Q: What does DLPNO-CCSD(T)/CBS//B3LYP-D4 plus ωB97M-V/SMD solvation with no outer waters give for the aqueous equilibrium [CrO3F]⁻ + HF ⇌ [CrO2F2(OH)]⁻ (remark: not checked against measurements, and ωB97M-V/SMD's mean absolute error on binding constants is 8.1 log units; a large T1 diagnostic)?
A: The log10 of the equilibrium constant at 25 °C is -13.3.

Q: What does PBEsol ΔSCF on r²SCAN+rVV10 geometries give for an F atom (bonded to 2 Al of the surface) of reacted SF6 (split into F3S (on Ru), 2 × F (on Al and Ru) and F (on Al)) on pristine RuAl(110) (adsorbed at an areal density of 1.00/nm²) (remark: not checked against measurements; other products may be lower)?
A: The core-level F 1s binding-energy shift (relative to F bonded to S in gaseous SF6, after adding the adsorbate-free surface's work function) is -5.19 eV.

Q: What does r²SCAN+rVV10 give for one Rh atom on free-standing graphene with a single C vacancy, at 6% biaxial tension (where it lands)?
A: The Bader charge of Rh is 0.50 e, the Hirshfeld moment of Rh is 0.25 μB, the net spin moment is 1 μB and the shortest Rh-C distance is 1.90 Å.

Q: What does r²SCAN+rVV10 give for the reaction Si-O + HCl → Si-Cl + H-O of one molecule with one Si-O bond in FSG (SiOF) with 7 at.% F (modeled as Si36F8O68) (initial structure without the molecule, one site selected for a low TS, d(Si–O) = 1.62 Å, ∠Si–O–Si = 131°, neighbors: 4 O (attacked Si), 2 Si (leaving O)) (remark: the glass is a bond-switching model)?
A: The Bader charge of the attacked Si is 3.28 e and the Bader charge of the leaving O is -1.62 e.

Q: What does r2SCAN give for interstitial O near the interface of amorphous Al2O3 on amorphous InGaZn4O7 (7.0 Å into the amorphous InGaZn4O7 from interface 2, bonded to 1 In + 3 Zn at charge +2, bonded to 1 Ga + 2 In + 1 Zn at charge -2) (remark: one site in one model; the defect moves or rebonds away from this site; the same calculation in HSE06 missed its lab check)?
A: The effective correlation energy U (charge 0) is 0.60 eV.

Task: estimate the r2SCAN result for an O atom (bonded to 1 In, 1 Ga and 2 Zn; 3.12 Å from the defect) at interstitial H (charge +1; as a hydroxyl; nearest metals Zn at 2.4 Å, In at 2.5 Å, In at 2.8 Å, In at 3.0 Å and In at 3.1 Å) in amorphous oxide with a metal composition of In:Ga:Zn = 5:1:3 (remark: such values missed their lab check; a learned potential made the glass).
Answer: quadrupole coupling C_Q of ¹⁷O -1.70 MHz and field-gradient asymmetry η 0.23

Q: What does LAK on r²SCAN geometries give for an O atom (bonded to 1 In and 3 Zn; 3.81 Å from the defect) at interstitial H (charge +1; as a hydroxyl; nearest metals In at 2.5 Å, In at 2.7 Å, In at 2.8 Å, Zn at 2.8 Å and In at 2.9 Å) in amorphous oxide with a metal composition of In:Ga:Zn = 2:1:2 (remark: such values missed their lab check; a learned potential made the glass; includes a lasting rearrangement of the glass)?
A: The quadrupole coupling C_Q of ¹⁷O is -2.42 MHz.

Task: estimate the HSE06 on r²SCAN geometries result for an O atom (bonded to 1 In and 3 Zn; 2.89 Å from the defect) at interstitial H (charge -1; as a hydroxyl; nearest metals Zn at 2.3 Å, Zn at 2.3 Å, Zn at 2.6 Å, Zn at 2.7 Å and Zn at 2.9 Å) in a-InZnO (In:Zn = 1:5) (remark: such values missed their lab check; a learned potential made the glass; it may ionize in a larger cell; metals trap two of the electrons, and in HSE06 such forms are almost never as stable as charge +1; the sign means little, as η is near 1).
Answer: quadrupole coupling C_Q of ¹⁷O -1.29 MHz

Task: estimate the LAK on r²SCAN geometries result for an H atom (neighbours In at 1.83 Å (which has 5 O), Zn at 2.02 Å (4 O), In at 2.17 Å (4 O); nearest O at 2.31 and 2.62 Å) at interstitial H (charge -1; as H on metal; nearest metals In at 1.8 Å, Zn at 2.0 Å, In at 2.2 Å, In at 2.7 Å and Zn at 2.8 Å) in InGaZnO4 in the amorphous phase (remark: such values missed their lab check, which had only other elements; a learned potential made the glass; usually not the lowest form at this charge).
Answer: quadrupole coupling C_Q of ²H 0.052 MHz and field-gradient asymmetry η 0.28

Q: What does ωB97M(2)//PBE0-D3(BJ) give for the gas-phase reaction TiCp(OH)3 → TiCp(OH)2 + OH (remark: not checked against measurements)?
A: The bond dissociation enthalpy at 298 K is 395.0 kJ/mol.

Task: estimate the ωB97X-D3(BJ) result for gaseous SiH(CH2CH3)(CH3)2.
Answer: dipole moment 0.65 D

Task: estimate the r²SCAN+rVV10 result for planar-constrained hexagonal h-Al0.75Sc0.25N with 2.08% of the cations replaced by Ca and 2.08% by Zr (zero stress, one Al34Sc12ZrCaN48 special quasirandom structure (SQS)).
Answer: volume per cation site 21.68 Å³ and c/a ratio 1.255